Computed values

* the aqueous cleavage of the Si-O bond of Si(CH=CH2)(CH3)2-OSiH3 (a cluster model of a silylated oxide or low-k film) by acid hydrolysis with H3O⁺, 3 further explicit waters, etchant at 1 mol/L, direct path with no adduct: r2SCAN-D4/SMD//B3LYP-D4 (remark: this method missed its lab check; probably too high, as the hydronium must stay beside the bond) ΔG of the reactant complex vs. separated reactants (25 °C) 30.5 kJ mol⁻¹, free-energy level of the transition state relative to the separated reactants, Si-O bond making with Si-O scission and H transfer, 25 °C 97.7 kJ mol⁻¹, Gibbs free energy change from the separated reactants to the product complex at 25 °C 41.6 kJ mol⁻¹
* HF-induced Si–H bond breaking in the silicon model cluster Si(SiH₃)₃–H in water, extra explicit waters: 4, etchant: 1 M, mechanism: associative: PBE0-D3(BJ)/SMD//B3LYP-D4 (remark: this method missed its lab check) ΔG of the reactant complex vs. separated reactants (25 °C) 29.4 kJ mol⁻¹, Gibbs free energy of the intermediate (adduct) relative to the separated reactants at 25 °C 83.5 kJ mol⁻¹, relative Gibbs energy of TS2 (Si-H cleavage and H transfer, 25 °C, separated reactants = 0) 87.4 kJ mol⁻¹, Gibbs free energy change from the separated reactants to the product complex at 25 °C -1.7 kJ mol⁻¹
* aqueous cleavage of the Ge-Ge bond of Ge(OH)₃-GeH₃ (a cluster model of germanium) by F⁻ with NH₄⁺, 3 additional explicit water molecules, 1 M preassociated etchant, associative pathway: ωB97M-V/SMD//B3LYP-D4 (remark: this method missed its lab check) ΔG of the reactant complex vs. separated reactants (25 °C) 23.0 kJ mol⁻¹, G_rel of the 1st TS (forming Ge–F bond, 25 °C, zero at separated reactants) 30.3 kJ mol⁻¹, Gibbs free energy at 25 °C of adduct intermediate Int1 referenced to the infinitely separated reactants 28.0 kJ mol⁻¹, ΔG(separated reactants → TS2) for Ge–Ge bond cleavage at 25 °C 128.5 kJ mol⁻¹, Gibbs energy of the 2nd intermediate with respect to the infinitely separated reactants at 25 °C (bond ruptured, new group attached to the centre) 123.4 kJ mol⁻¹, ΔG(TS3, H transfer) vs. separated reactants at 25 °C 133.6 kJ mol⁻¹
* the aqueous cleavage of the Si-N bond of SiCl(OH)2-NHSiH3 (a cluster model of nitride with leftover Cl) by HO2⁻ (keeping its O-O bond), 3 further explicit waters, etchant at 1 mol/L, associative path: PBE0-D3(BJ)/SMD//B3LYP-D4 (remark: this method missed its lab check) ΔG of the reactant complex vs. separated reactants (25 °C) -30.6 kJ mol⁻¹, G_rel of the 1st TS (forming Si–O bond, 25 °C, zero at separated reactants) 18.6 kJ mol⁻¹, Gibbs free energy at 25 °C of adduct intermediate Int1 referenced to the infinitely separated reactants -25.6 kJ mol⁻¹, relative free energy of the second transition structure (H transfer) at 25 °C, with the sum of the isolated reactants set to zero 23.9 kJ mol⁻¹, relative Gibbs energy of the adduct INT2 (25 °C, separated reactants as zero) -0.6 kJ mol⁻¹, ΔG(TS3, H transfer) vs. separated reactants at 25 °C 20.9 kJ mol⁻¹
* SiF₃-CH₂OH cluster (modelling a low-k film, as deposited or after a plasma) undergoing Si-C bond cleavage by OH⁻ in water, extra explicit waters: 3, etchant: 1 M, mechanism: associative: DLPNO-CCSD(T)/CBS//B3LYP-D4 plus ωB97M-V/SMD solvation (remark: this method missed its lab check) ΔG of the reactant complex vs. separated reactants (25 °C) 9.6 kJ mol⁻¹, relative Gibbs energy of TS1 (Si-O bond forming and H transfer, 25 °C, separated reactants taken as zero) 21.6 kJ mol⁻¹, Gibbs free energy of the intermediate (adduct) relative to the separated reactants at 25 °C -72.1 kJ mol⁻¹, Gibbs energy of the second transition state relative to the separated reactants, Si–O forms, Si–C breaks and H transfer, 25 °C 75.9 kJ mol⁻¹, Gibbs free energy change from the separated reactants to the product complex at 25 °C -180.6 kJ mol⁻¹
* aqueous-phase hydrolysis of the W-O linkage by water in the WO₂(OH)-OWO₂OH cluster representing WO₃, cluster-continuum, 1 added explicit waters, pure H2O, hydrolysis path: PBE0-D3(BJ)/SMD//B3LYP-D4 (remark: this method missed its lab check; includes the metal's uptake of water; the metal may hold too few waters; forms with a further bridge, which can be much lower, were left out) ΔG of the reactant complex vs. separated reactants (25 °C) -12.3 kJ mol⁻¹, ΔG_TS relative to the free reactants for W–O bond scission at 25 °C 19.9 kJ mol⁻¹, Gibbs free energy change from the separated reactants to the product complex at 25 °C 0.9 kJ mol⁻¹
* aqueous-phase reaction of H₂O₂ with the hafnium silicate model cluster Hf(OSiH₃)₂(OH)–OSiH₃ that breaks the Hf–O bond but preserves the O–O bond, plus 3 explicit H2O, etchant conc. 1 M, route beginning with attachment of the incoming group to the metal: ωB97M-V/SMD//B3LYP-D4 (remark: this method missed its lab check; includes the metal's uptake of water; the metal may hold too few waters; forms with a further bridge, which can be much lower, were left out) ΔG of the reactant complex vs. separated reactants (25 °C) -43.5 kJ mol⁻¹, relative Gibbs energy of TS1 (Hf-O bond forming and H transfer, 25 °C, separated reactants taken as zero) 2.7 kJ mol⁻¹, relative free energy ΔG of IM1 at 25 °C (bond still intact, new ligand other than water at the metal centre, separated reactants taken as zero) -46.9 kJ mol⁻¹, free energy of the second transition state (2 hydrogen transfers) with respect to the isolated reactants at 25 °C -14.1 kJ mol⁻¹, free energy of intermediate 2, with the bond unbroken and a new non-aqua ligand on the metal centre, relative to the isolated reactants at 25 °C -18.7 kJ mol⁻¹, TS3 free energy vs. free reactants (Hf-O bond rupture, 25 °C) 9.2 kJ mol⁻¹
* wet-chemical oxidation of the Si-Si bond in the silicon model cluster SiF₃-SiF₃ by aqueous HO₂⁻, 3 more waters included explicitly, 1 mol dm⁻³ etchant, oxidation proceeds stepwise: PBE0-D3(BJ)/SMD//B3LYP-D4 (remark: this method missed its lab check) ΔG of the reactant complex vs. separated reactants (25 °C) 23.5 kJ mol⁻¹, G_rel of the 1st TS (forming Si–O bond, 25 °C, zero at separated reactants) 28.8 kJ mol⁻¹, Gibbs free energy at 25 °C of adduct intermediate Int1 referenced to the infinitely separated reactants -98.7 kJ mol⁻¹, ΔG of TS2 vs. separated reactants (Si–O formation, 25 °C) -78.5 kJ mol⁻¹, relative Gibbs energy of the adduct INT2 (25 °C, separated reactants as zero) -88.0 kJ mol⁻¹, Gibbs energy of the third transition state relative to the separated reactants (Si-O forms, Si-Si breaks, O-O breaks and 3 H transfers, 25 °C) -73.6 kJ/mol
* aqueous oxidation of the Si-P bond of SiH2(OH)-PH2 (a cluster model of phosphorus-doped silicon) by H2O2 with NH3, stepwise oxidation by 1 molar preassociated etchant with 3 added explicit waters: r2SCAN-D4/SMD//B3LYP-D4 (remark: this method missed its lab check) ΔG of the reactant complex vs. separated reactants (25 °C) 7.3 kJ mol⁻¹, G_rel of the 1st TS (forming Si–O bond, 25 °C, zero at separated reactants) 43.6 kJ mol⁻¹, Gibbs free energy of the intermediate (adduct) relative to the separated reactants at 25 °C 22.4 kJ mol⁻¹, ΔG‡ of TS2 measured from the separated reactants at 25 °C (P–O formation with Si–P and O–O scission and H transfer) 18.2 kJ mol⁻¹, Gibbs free energy change from the separated reactants to the product complex at 25 °C -364.2 kJ mol⁻¹
* oxidation of the Si–Ge bond in the SiGe cluster model Si(GeH₃)₃-GeH₃ by H₂SO₅ in aqueous solution, one-step oxidation by 1 molar preassociated etchant with 3 added explicit waters: ωB97M-V/C-PCM//B3LYP-D4 (remark: this method missed its lab check) ΔG of the reactant complex vs. separated reactants (25 °C) 37.5 kJ mol⁻¹, Gibbs free energy change from the separated reactants to the product complex at 25 °C -370.1 kJ mol⁻¹
* the aqueous cleavage of the Ge-Ge bond of GeH-Ge at a corner of a ten-atom cage cut from germanium and capped with H, as on a (111) face (a cluster model of germanium) by water, 3 further explicit waters, in pure water, direct path with no adduct: ωB97M-V/C-PCM//B3LYP-D4 (remark: this method missed its lab check) ΔG of the reactant complex vs. separated reactants (25 °C) 30.9 kJ mol⁻¹, Gibbs free energy of the intermediate (bond cleaved, new group on the central atom) relative to the separated reactants at 25 °C 159.9 kJ mol⁻¹, relative free energy of the second transition structure (H transfer) at 25 °C, with the sum of the isolated reactants set to zero 170.5 kJ mol⁻¹, Gibbs free energy change from the separated reactants to the product complex at 25 °C 68.4 kJ mol⁻¹
* aqueous cleavage of the Si-O bond of SiF-O at a corner of the cube Si8O12, whose other corners bear H (a cluster model of SiO2) by OH⁻, extra explicit waters: 3, etchant: 1 M, mechanism: associative: r2SCAN-D4/SMD//B3LYP-D4 (remark: this method missed its lab check) ΔG of the reactant complex vs. separated reactants (25 °C) 35.4 kJ mol⁻¹, G_rel of the 1st TS (forming Si–O bond, 25 °C, zero at separated reactants) 49.4 kJ mol⁻¹, Gibbs free energy of the intermediate (adduct) relative to the separated reactants at 25 °C -28.7 kJ mol⁻¹, Gibbs free energy change ΔG on going from the separated reactants to the second TS (Si–O scission) at 25 °C 4.6 kJ mol⁻¹, Gibbs free energy change from the separated reactants to the product complex at 25 °C -38.8 kJ mol⁻¹
* aqueous cleavage of the Si-N bond of SiCl(OH)2-NHSiH3 (a cluster model of nitride with leftover Cl) by H2PO4⁻, extra explicit waters: 3, etchant: 1 M, mechanism: associative: PBE0-D3(BJ)/SMD//B3LYP-D4 (remark: this method missed its lab check) ΔG of the reactant complex vs. separated reactants (25 °C) -0.4 kJ mol⁻¹, G_rel of the 1st TS (forming Si–O bond, 25 °C, zero at separated reactants) 17.4 kJ mol⁻¹, Gibbs free energy at 25 °C of adduct intermediate Int1 referenced to the infinitely separated reactants 2.4 kJ mol⁻¹, relative free energy of the second transition structure (H transfer) at 25 °C, with the sum of the isolated reactants set to zero 20.6 kJ mol⁻¹, relative Gibbs energy of the adduct INT2 (25 °C, separated reactants as zero) -9.6 kJ mol⁻¹, TS3 free energy vs. free reactants (Si-N bond rupture, 25 °C) 10.3 kJ mol⁻¹
* Si-C bond breaking in SiF₃-CH=CH₂ by HF₂⁻ in aqueous solution, modelling a low-k film as deposited or plasma-exposed, extra explicit waters: 3, etchant: 1 M, mechanism: associative: r2SCAN-D4/SMD//B3LYP-D4 (remark: this method missed its lab check) ΔG of the reactant complex vs. separated reactants (25 °C) 22.0 kJ mol⁻¹, Gibbs free energy at 25 °C of adduct intermediate Int1 referenced to the infinitely separated reactants -11.6 kJ mol⁻¹, free energy of the Si–F bond-forming/H-transfer transition state TS2 at 25 °C relative to the reactants at infinite separation 14.5 kJ mol⁻¹, relative Gibbs energy of the adduct INT2 (25 °C, separated reactants as zero) 4.5 kJ mol⁻¹, relative Gibbs free energy G_rel of TS3 versus separated reactants, Si-C bond breaking and H transfer, 25 °C 54.2 kJ mol⁻¹, Gibbs free energy change from the separated reactants to the product complex at 25 °C -135.0 kJ mol⁻¹
* the aqueous oxidation of the Ge-H bond of GeH2(SiH3)-H (a cluster model of SiGe) by peracetic acid with HF, 3 further explicit waters, etchant at 1 mol/L, its parts already together, one-step oxidation: r2SCAN-D4/SMD//B3LYP-D4 (remark: this method missed its lab check) ΔG of the reactant complex vs. separated reactants (25 °C) 26.8 kJ mol⁻¹, ΔG(separated reactants → TS, 25 °C) for concerted formation of Ge–O and H–O and cleavage of Ge–H and O–O 68.5 kJ mol⁻¹, Gibbs free energy change from the separated reactants to the product complex at 25 °C -331.5 kJ mol⁻¹
* Si–O scission in Si(OH)F₂-OH(aq) by F⁻(aq), extra explicit waters: 3, etchant: 1 M, mechanism: associative: r2SCAN-D4/SMD//B3LYP-D4 (remark: this method missed its lab check) ΔG of the reactant complex vs. separated reactants (25 °C) -6.5 kJ mol⁻¹, relative Gibbs energy of the adduct INT2 (25 °C, separated reactants as zero) 51.6 kJ mol⁻¹, Gibbs free energy change from the separated reactants to the product complex at 25 °C 10.0 kJ mol⁻¹